DFT results

- amorphous In-Ga oxide (In:Ga = 1:1), O atom (bonded to 1 In and 2 Ga; 2.70 Å from the defect) at an O vacancy holding two H (charge +2; as one H on metal and a hydroxyl; the missing O was bonded to 2 In and 1 Ga; nearest metals Ga at 1.9 Å, In at 2.3 Å, In at 2.3 Å, Ga at 3.6 Å and In at 3.7 Å): LAK on r²SCAN geometries (remark: such values missed their lab check; a learned potential made the glass) ¹⁷O C_Q 5.52 MHz
- uncovered Ru(0001) vs. AlN(0001) with fractional coverages of 0.75 for NH₂ and 0.25 for NH₃ on the outermost Al sites, initial uptake of bis(cyclopentadienyl)ruthenium with no inhibitor, under 10 Pa of precursor: transition-state theory on r²SCAN+rVV10 (no better than guessing on published processes) (remark: this method missed its lab check on sticking probabilities; first steps on ideal surfaces, not a film's selectivity; this approach missed its lab check on selectivity; uptake on Ru(0001) may be too high) log10 of the uptake rate ratio of Ru(0001) to AlN at 150 °C 39.3, log10 of the uptake rate ratio of Ru(0001) to AlN at 250 °C 32.4, log10 of the uptake rate ratio of Ru(0001) to AlN at 350 °C 27.7
- adsorbate-free Rh (111) facet, surface Rh atom (bonded to 9 Rh, and to N of the adsorbate; 0.2 Å above the adsorbate-free surface's top heavy atom; one of 2 alike) beside intact adsorbed SiMe2(NMe2)2, at a coverage of 1.01/nm²: r²SCAN on r²SCAN+rVV10 geometries ground-state Bader charge of Rh 0.08 e, Bader charge on Rh in the core-hole state, including the charge of the hole -0.04 e
- sixth transition state in the aqueous cleavage of the Si-N bond of SiF3-N(SiH3)2 (a cluster model of silicon nitride) by H2PO4⁻, 3 further explicit waters, etchant at 1 mol/L, associative path; at this point: Si-N breaks: ωB97M-V/SMD//B3LYP-D4 Wiberg bond index of the Si–N bond to the leaving group 0.06, partial charge on the central Si from IAO population analysis 1.99 e, q_IAO(leaving N) -1.18 e
- the gas-phase dissociation GeMe3(CH2Ph) → GeMe3 + CH2Ph: B2GP-PLYP-D3(BJ)//ωB97X-D3(BJ) (remark: not checked against measurements; spin-contaminated) BDE at 0 K 3.15 eV
- β-Si₃N₄(0001) with 6.0 OH/nm² and 6.0 NH/nm², reaction O-H* + MoCl5 → O-MoCl4* + HCl, surface cell area 1.50 nm²: HSE06-D3(BJ)//r²SCAN+rVV10 (remark: r2SCAN+rVV10 missed its lab check on barriers; a higher saddle may lie on the way; the slab has a lower form) TS energy relative to separated reactants 0.02 eV
- amorphous HfO₂ with 6.7 OH per 100 Å² of surface, bis(cyclopentadienyl)dimethylhafnium adsorbed on a full inhibitor layer of acetylacetone (enol) (bound by Hacac + OH* → C5H7O2* + H2O; 3.3 per nm²), surface cell area 1.19 nm²: rev-vdW-DF2//r²SCAN+rVV10 (remark: not checked against measurements; one patch of a glass that a learned potential made) non-dissociative adsorption energy (negative if bound) -0.56 eV
- AgAuZn2 (space group Fm-3m), averaged over orientations, single crystal with fully diffuse surfaces: RPBE + a Boltzmann size-effect model (remark: not checked against measurements; its bulk resistivity comes from a calculation that missed its lab check) 295 K resistivity of a square nanowire, 5 nm × 5 nm cross-section 25.7 μΩ·cm, 295 K resistivity of a square nanowire, 10 nm × 10 nm cross-section 17.0 μΩ·cm, 295 K resistivity of a square nanowire, 20 nm × 20 nm cross-section 12.6 μΩ·cm, 295 K resistivity of a square nanowire, 50 nm × 50 nm cross-section 10.0 μΩ·cm